Task: estimate the r2SCAN+rVV10 result for orthorhombic Pca2_1 HfO2:Sc (6.25% of cation sites) with compensating vacancies on 1.56% and additional uncompensated vacancies on 1.56% of the O sites (cell and ions relaxed to zero stress, single Hf30Sc2O62 SQS cell).
Answer: crystal density 10.112 g cm⁻³ and effective polar phonon frequency 313 cm^-1

Q: What does DFT-PBEsol give for randomly placed interstitial O atoms in Al3Zr (I4/mmm) (D023 structure, 12.0 per 100 lattice sites)?
A: The crystal density is 4.11 g cm⁻³ and the volume dilatation referred to a perfect lattice of as many sites (uncertain by no less than 0.5 percentage points) is 6.3 %.

Q: What does RPBE on rescaled r2SCAN cells give for amorphous Pd80Si20 (without spin) (remark: not checked against measurements; a learned potential made the glass)?
A: The volumetric mass density is 9.72 g cm⁻³.

Task: estimate the r2SCAN+rVV10 result for wurtzite AlN with Mg on 8.33% of the cation sites and Ti on 8.33% of the cation sites ((0001) film at +3% biaxial strain, one quasi-random Al40Mg4Ti4N48 cell).
Answer: crystal density 3.197 g cm⁻³, effective polar phonon frequency (⊥ c) 605 cm^-1 and effective frequency of polar phonons polarized along c 522 cm^-1

Q: What does DFT-PBEsol give for randomly placed interstitial O atoms in Al3Ti (I4/mmm, no. 139) (tetragonal D022, 3.1 defects for every 100 host lattice sites)?
A: The crystal density is 3.43 g cm⁻³ and the volume dilatation referred to a perfect lattice of as many sites (uncertain by no less than 0.5 percentage points) is 1.5 %.

Task: estimate the r2SCAN+rVV10 result for w-Al0.75Sc0.25N:La with La at 8.33% of cation sites ((0001) film, -3% epitaxial strain, one Al32Sc12La4N48 SQS supercell).
Answer: crystal density 3.934 g cm⁻³, effective polar phonon frequency (⊥ c) 568 cm^-1 and effective frequency of polar phonons polarized along c 484 cm^-1

Task: estimate the r2SCAN+rVV10 result for Hf0.75Zr0.25O2 in the tetragonal P42/nmc structure with Ga replacing 6.25% of the cations, charge-balanced by vacancies on 1.56% of the O sites (cell and ions relaxed to zero stress, single Hf23Zr7Ga2O63 SQS cell) (remark: the tetragonal cell is distorted, and is tetragonal only on average).
Answer: crystal density 9.240 g cm⁻³

Q: What does DFT-PBEsol give for randomly placed C atoms on N sites in TaN (P-6m2) (5.9 per 100 lattice sites, or 12% of the N sites)?
A: The crystal density is 15.1 g cm⁻³ and the volume dilatation referred to a perfect lattice of as many sites (uncertain by no less than 0.5 percentage points) is 0.6 %.

Task: estimate the r2SCAN+rVV10 result for orthorhombic Pca2_1 Hf0.5Zr0.5O2:Al (6.25% of cation sites) with compensating vacancies on 1.56% and additional uncompensated vacancies on 3.12% of the O sites (cell and ions relaxed to zero stress, single Hf15Zr15Al2O61 SQS cell).
Answer: crystal density 8.007 g cm⁻³ and effective polar phonon frequency 297 cm^-1

Task: estimate the r2SCAN+rVV10 result for HfO2 (Pca2₁) ((011) epitaxial film, in-plane biaxial strain 0%).
Answer: crystal density 10.560 g cm⁻³ and effective polar phonon frequency 312 cm^-1

Q: What does r2SCAN+rVV10 give for tetragonal (P42/nmc) HfO2 with Ce on 6.25% of the cation sites (clamped to the polar phase's (001) plane at -1% biaxial strain, in its own lowest orientation, one quasi-random Hf30Ce2O64 cell)?
A: The crystal density is 10.448 g cm⁻³ and the effective polar phonon frequency is 174 cm^-1.

Q: What does DFT-PBEsol give for randomly placed interstitial H atoms in CoSi (P213, no. 198) (12.0 defects per 100 lattice sites)?
A: The crystal density is 6.65 g cm⁻³ and the volume dilatation referred to a perfect lattice of as many sites (uncertain by no less than 0.5 percentage points) is 3.2 %.